Simulation summary

With rev-vdW-DF2, we obtain for SnGe3Se4 (Pm) (+0.75% biaxial strain in the (001) plane) a maximum distance from Sn to its first-shell neighbors of 2.801 Å and an out-of-plane strain normal to (001) of -0.316 %.

With GGA-PBEsol, we obtain for Sn2Fe3Mo3 (Amm2) ([001] axis strained uniaxially by +1.2%) a maximum distance from Sn to its first-shell neighbors of 2.968 Å and a strain averaged over the two transverse directions of -0.373 %.

With GGA-PBE, we obtain for SnHgMn2 (Pmmm) ((100) plane strained biaxially by +1.5%) a maximum distance from Sn to its first-shell neighbors of 3.110 Å and an out-of-plane strain normal to (100) of -1.645 %.

Calculations on Sn3In2Au3 (Pm) ((010) plane strained biaxially by -3.6%) with GGA-PBE yield a maximum distance from Sn to its first-shell neighbors of 3.584 Å.

Calculations on Sn2Ge3Si3 (Pm) ((001) plane strained biaxially by +1.2%) with r²SCAN yield a maximum distance from Sn to its first-shell neighbors of 2.639 Å and an out-of-plane strain normal to (001) of -0.492 %.

Calculations on Si3Ge2Sn (Imm2) with GGA-PBE yield a maximum distance from Sn to its first-shell neighbors of 2.615 Å.

Calculations on Au3Cu3Sn2 (Amm2) with GGA-PBEsol yield a maximum distance from Sn to its first-shell neighbors of 3.159 Å.

Calculations on Sn4S5Se3 (Cm) ([010] axis strained uniaxially by +3%) with PBE+D3(BJ) yield a maximum distance from Sn to its first-shell neighbors of 2.729 Å and a strain averaged over the two transverse directions of -0.965 %.

Calculations on SnGe6Si (Cm) ((001) plane strained biaxially by +3%) with GGA-PBEsol yield a maximum distance from Sn to its first-shell neighbors of 2.647 Å and an out-of-plane strain normal to (001) of -2.085 %.

Calculations on SnGe (Fmmm) ((001) plane strained biaxially by +3%) with GGA-PBE yield a maximum distance from Sn to its first-shell neighbors of 3.311 Å and an out-of-plane strain normal to (001) of -3.912 %.

Calculations on Ag2InSn (Cmmm) with r²SCAN yield a maximum distance from Sn to its first-shell neighbors of 3.155 Å.

Calculations on Sn2SSe (Amm2) ((001) plane strained biaxially by -1%) with rev-vdW-DF2 yield a maximum distance from Sn to its first-shell neighbors of 2.950 Å and an out-of-plane strain normal to (001) of 0.323 %.

Calculations on SnPbAu4P4 (Amm2) (under 4 GPa) with GGA-PBE yield a maximum distance from Sn to its first-shell neighbors of 3.270 Å and a dilatation ΔV/V of -4.396 %.

With PBE+D3(BJ), we obtain for SnSSe (P2_1/m) ((100) plane strained biaxially by -0.8%) a maximum distance from Sn to its first-shell neighbors of 2.711 Å and an out-of-plane strain normal to (100) of 0.738 %.

With GGA-PBEsol, we obtain for SnSiS2Se2 (C2) ((001) plane strained biaxially by +1.5%) a maximum distance from Sn to its first-shell neighbors of 2.550 Å and an out-of-plane strain normal to (001) of -1.246 %.

Calculations on Sn2GeSi5 (Cm) ([001] axis strained uniaxially by +0.8%) with GGA-PBEsol yield a maximum distance from Sn to its first-shell neighbors of 2.694 Å and a strain averaged over the two transverse directions of -0.234 %.